Within LAK on r2SCAN geometries, a Zn atom (bonded to 4 O; 3.78 Å from the defect) at an O vacancy holding two H (charge 0; as two H on metals; the missing O was bonded to 3 In and 1 Zn; nearest metals In at 2.0 Å, Zn at 2.3 Å, In at 2.5 Å, In at 2.5 Å and Zn at 2.6 Å) in amorphous phase of In-Ga-Zn-O with 2:1:3 cation stoichiometry (remark: such values missed their lab check; a learned potential made the glass) is found to have a ⁶⁷Zn C_Q of -17.3 MHz. Ir on B's site in TiB2 [P6/mmm] was studied in r²SCAN (remark: not checked against measurements; may not be converged with the cell's size), where its dissolution energy of Ir with elemental bulk Ir and B as reference states equals 6.27 eV. the transition state of the gas-phase protolysis Ir(CH2CHCHCH2)Cp + HCOOH → Ir(CH2CHCHCH2)(HCOO) + CpH (on the singlet surface) was studied in ωB97X-D3(BJ), where its absolute value of the imaginary frequency equals 1525 cm-1 and its Hirshfeld partial charge summed over the first reactant's atoms equals 0.08 e. Within a mean-field microkinetic model on optB88-vdW//rev-vdW-DF2 (worse than guessing on published processes), Co grown on Co(0001) by thermal ALD from CoCp2 followed by O2 and then NH3 (doses: 10 Pa for 2 s then 100 Pa for 10 s then 100 Pa for 10 s, with 5 s purges) (remark: this model missed its lab check; the model has no sink for the precursor's carbon, so any that stays limits growth; self-limited growth) is found to have a net number of Co atoms deposited per unit area per cycle at 400 °C of 2.2 atoms/nm². Within r2SCAN on rescaled PBEsol geometries, a free-standing 1.91 nm diameter [110] nanowire of CoAl [Pm-3m] (102 atoms per repeat, as Al51Co51) is found to have a largest atomic moment, m_max of 1.70 μB, a minimum local magnetic moment (negative if antiparallel to the largest) of -1.70 μB and a summed site magnetic moments Σm_i per 102-atom cell of 0.57 μB. Within PBEsol on HSE06 geometries, an O vacancy (charge +2; 0.6 Å into the amorphous SiO2 from the interface; nearest its centre are O at 1.6 Å, Si at 1.8 Å and O at 1.9 Å) in a stack of monoclinic HfO2(001) on amorphous SiO2 (remark: atoms' shifts narrowly missed their lab check; one small model of the interface; atoms move off their sites) is found to have an O 1s ΔBE due to the defect (initial state, single atom, r = 2.5 Å from the defect centre) of 0.68 eV, an O 1s ΔBE due to the defect (initial state, single atom, r = 2.6 Å from the defect centre) of 0.79 eV, an O 1s ΔBE due to the defect (initial state, single atom, r = 2.7 Å from the defect centre) of 0.97 eV, an O 1s ΔBE due to the defect (initial state, single atom, r = 2.8 Å from the defect centre) of 0.92 eV, an initial-state contribution to the defect-induced O 1s binding-energy shift ΔE_B of an individual atom 3.1 Å from the defect center (algebraically lower of 2 distinct shifts at that distance) of 0.65 eV and a change in O 1s binding energy on introducing the defect (initial-state model, single atom, higher in value of 2 kinds of site 3.1 Å from the defect centre) of 0.85 eV. Within HSE, indium incorporated on the tin sublattice in rutile SnO2 [P4_2/mnm, no. 136] (total magnetic moment 2 μB for q = +1 and 1 μB for q = 0) (remark: from an extrapolated curve; such barriers missed their lab check, and real ones can be far lower) is found to have a ΔE_b for electron capture, q = +1 (classical, from potential energy curves along the configuration coordinate) of 0.32 eV, a Marcus-theory energy barrier to electron capture, initial charge +1 of 0.40 eV, a classical hole capture barrier at charge 0 from the configuration coordinate diagram of 0.17 eV and a Marcus hole-capture barrier, q = 0 of 0.18 eV. Within GGA-PBEsol, a substitutional sulfur impurity in Nb (remark: this method makes the host too soft in shear; it may have changed its form; this method missed its lab check) is found to have a change in defect formation energy at +2% biaxial strain in the (110) plane, most favorable orientation of -89 meV and a strain-induced shift in formation energy for the lowest-energy defect orientation, uniaxial stress along [100], +1% strain of -17 meV. An N atom (in C6H19AlN3; bonded to H, 2 C and Al) of reacted Al(NMe2)3 (turned into C6H19AlN3 (with H from the slab, on O)) on Si(100)-(2×1), with one OH and one H on each dimer, and every OH on the same side of the row (coverage 0.85 per nm²) was studied in PBEsol ΔSCF on r2SCAN+rVV10 geometries (remark: not checked against measurements; the surface is metastable, as it has a lower form; other products may be lower), where its N 1s XPS chemical shift from N bound to 2 C and one Al in gas-phase Al[N(CH3)2]3 equals 2.24 eV. Within harmonic transition-state theory on rev-vdW-DF2, BHN(C(CH3)(NCH3))(CH3)* + H* formation from BH2N(C(CH3)(NCH3))(CH3)* on a (0001)-oriented Ru surface (remark: this method missed its lab check on barriers; a lower, chelated state may have been missed) is found to have a log10 of the forward rate coefficient in s⁻¹ at 200 °C of 12.3, a log10 of the forward rate coefficient in s⁻¹ at 300 °C of 12.5 and a log10 of the forward rate coefficient in s⁻¹ at 400 °C of 12.7. Within r2SCAN+rVV10, the etch step CH3F(g) → CH3 (on 3 Ta) + F (on 3 Ta) (CH3F breaking its C-F bond) on clean Ta(110) surface (1.23 nm² surface cell) is found to have a difference in zero-point energy between the transition state and the adsorbed state (TS minus adsorbed) of -0.10 eV, a ΔZPE of the transition state relative to the separated reactants of -0.06 eV, a ZPE correction to the adsorption energy before reaction of 0.04 eV and a difference in zero-point vibrational energy between the product and the separated reactants of -0.10 eV. a single Mg adatom at a close-packed step of Rh(100) was studied in transition-state theory on PBEsol (remark: the same calculation in r2SCAN+rVV10 missed its lab check on barriers), where its hopping rate per path along the step edge, at its foot, at 25 °C equals 6.5e+06 s⁻¹, its hopping rate per path along the step edge, at its foot, at 100 °C equals 9.8e+07 s⁻¹, its hopping rate per path along the step edge, at its foot, at 250 °C equals 2.1e+09 s⁻¹ and its hopping rate per path along the step edge, at its foot, at 400 °C equals 1.2e+10 s⁻¹.